First-principles data

Calculations on Vac(Sb)[0] in NiSbO2 in C2221 (32-atom host supercell, chemical potentials taken from the elemental phases) with HSE06 (remark: doubtful: it includes the strain energy of another functional's geometry) yield an energy of formation of -0.24 eV.

With rVV10, we obtain for a neutral P-on-Te antisite in UPTe in I4/mmm (30-atom cell, from the pure elements) (remark: doubtful: it includes the strain energy of another functional's geometry) an energy of formation of 0.32 eV.

Calculations on Vac(P)[0] (site 4 of 4) in InAl2P3 in R3 (48-atom host supercell, chemical potentials taken from the elemental phases) with vdW-DF2 (remark: doubtful: it includes the strain energy of another functional's geometry) yield an energy of formation of 3.35 eV.

With r2SCAN, we obtain for Ge(i)[0] in Ir3PtGe4 in Pm (32-atom host supercell, chemical potentials taken from the elemental phases) an energy of formation of 3.21 eV.

With PBEsol, we obtain for Va(V)[0] in a sheet of MgV2O2F8 (26-atom host supercell, chemical potentials taken from the elemental phases) an energy of formation of 15.36 eV.

With vdW-DF3-opt1, we obtain for Vac(In)[0] (next to 3 As and 1 P) in ordered In0.4Ga0.6P0.8As0.2 in Cm (30-atom host supercell, chemical potentials taken from the elemental phases) (remark: doubtful: it includes the strain energy of another functional's geometry) an energy of formation of 2.24 eV.

Calculations on a neutral Mo-on-Ta antisite (site 3 of 4) in Ta4NbMo2C7 in Cm (42-atom cell, from the pure elements) with PET-OMat-S (machine-learned potential) yield an energy of formation of 1.42 eV.

Calculations on Vac(Se)[0] (site 2 of 2) in Sc6SiAs2Se3 in C2/m (36-atom host supercell, chemical potentials taken from the elemental phases) with PBEsol yield an energy of formation of 4.00 eV.